Calculated properties

crystal; space group; system; method; remark; ¹⁷⁷Hf Fermi contact hyperfine interaction [MHz]; axial part (A∥ − A_iso)/2 of the ¹⁷⁷Hf hyperfine tensor [MHz]
polar orthorhombic hafnium dioxide; No. 29; nearest-neighbor Sc_Hf–Ta_Hf pair, charge -1, spin 1/2, about C1 symmetry, nucleus: Hf with 7 O at 2.03 to 2.26 Å, 3.41 Å from the atom with the most spin; PBEsol on HSE06 geometries; "hardly checked against measurements for such a metal; the electron may be partly the host's own; the isotropic part lacks core polarization"; 7.70; -0.41
hafnium zirconate; No. 7; nearest-neighbor Ga_Hf–Sc_Hf pair, polar orthorhombic phase, Hf and Zr in alternate (001) planes, charge -1, spin 1/2, about C1 symmetry, nucleus: Hf with 7 O at 2.03 to 2.31 Å, 4.7 Å from the atom with the most spin; DD-PBE0 on HSE06 geometries; "this charge is never the stable one; the isotropic part lacks core polarization"; 3.97; 0.91